The Sn_Au defect in L12 Au3Cu (1 in every 24 substituted) was studied in HISS, where its DOS within ~0.4 eV of E_F equals 0.234 states/eV per atom. Within r²SCAN, the Ni_Si defect (10-fold site) in orthorhombic RuIr3Si2 [Pmc2_1] (6.25% Ni doping) is found to have a DOS within ~0.4 eV of E_F of 0.536 states/eV per atom. Within r2SCAN+rVV10, the Na_Fe defect (next to 4 Fe and 4 Ge) in D03 Fe3Ge (1 in every 24 substituted) is found to have a DOS within ~0.4 eV of E_F of 0.649 states/eV per atom, a spin polarisation of the electronic states near the Fermi level of -47.87 %, a cell spin magnetic moment of 56.36 μB and a largest local magnetic moment (spin contribution) of 2.765 μB. Within r2SCAN+D3(BJ)-ATM+SOC, Ta6GeSe11 [P3] (far pair) is found to have a DOS within ~0.4 eV of E_F of 0.609 states/eV per atom.